Calculated properties

According to r2SCAN+rVV10, the etch step (*N)3Si(NH2) + HF(g) + H2O(g) → (*N)3SiF + H2O(g) + NH3(g) (HF replacing NH2, with H2O as the proton's relay) on amorphous Si3N4 with 4.3 NH2 and 4.3 NH per nm² (at the Si that starts bonded to N at 1.72, N at 1.75, N at 1.77 and N at 1.77 Å, whose 1.72 Å bond breaks, 1.16 nm² cell) (remark: one patch of a glass that a learned potential made; one site of one small amorphous model; the surface is metastable, as it has a lower form) has a ZPE correction to the coadsorption energy of both molecules before reaction of 0.19 eV.